Simulation summary

a collision-limit estimate on CCSD(T)//PBE0-D3(BJ) gives the gas-phase reaction Hf(OMe)4(OH2) → Hf(OMe)4 + H2O (remark: not checked against measurements) a maximum possible log10 k∞ at 200 °C, k∞ in s⁻¹ of 12.2 and a maximum possible log10 k∞ at 300 °C, k∞ in s⁻¹ of 12.9. TASK on r²SCAN geometries predicts that Ti-doped InGaZnO₄ (R3m, 25% of Ga sites substituted, 3.1×10²¹ cm⁻³) (crystal with separate Ga and Zn layers, neutral dopants in a periodic supercell, undoped r2SCAN lattice parameters, without SOC) (remark: not checked against measurements; dopant states pin the Fermi level, so the carrier count is an estimate) has a VBM shift upon doping, with host-core alignment of -0.099 eV, a spectral weight P_Km(k) of the valence band edge state of 97 %, a Ti share of the VB edge of 0.9 %, a spin splitting at the top of the valence band (E_minority − E_majority) of 0.007 eV, a doping-induced conduction band edge shift (aligned at the host cores) of 0.163 eV and an unfolded weight at the conduction band edge E_c of 94 %. DD-RSH-CAM predicts that a ruthenium interstitial in B-niobium pentoxide (remark: a lower state may be missing; less sure for a partly filled d or f shell; this method missed its lab check) has a (2+/+) level relative to the valence band maximum of 4.31 eV and a (2+/+) level's depth below the conduction band minimum of 0.65 eV. r²SCAN predicts that substitutional nitrogen on the oxygen site complexed with substitutional magnesium on the silicon site in α-quartz silica (charge +1, C1 symmetry, atom: the defect's N, with 1 O and 1 Si as neighbours) has an Einstein frequency along the stiffest axis (all other atoms fixed) of 1108 1/cm, a ν̃_E (intermediate-stiffness axis, all other atoms fixed) of 367 1/cm and a lowest principal Einstein frequency of the atom with the rest of the lattice held fixed of 197 1/cm.